Computed values

With HSE06-D3(BJ), we obtain for the band of the O-H stretch of weakly hydrogen-bonded OH bonded to Si (3 modes per cell) at the reacting site after the step O-SiMe3* + SiCl4 → O-SiCl3* + SiMe3Cl (earlier: SiMe3(NMe2) binds at O-H and loses NMe2 as HNMe2) on (101) surface of α-cristobalite SiO2 with 4.9 Q³ silanols/nm² (1.6 nm² supercell) (remark: not checked against measurements; the product may have lower forms) an infrared intensity (per cell, field normal to the surface) of 84 km/mol.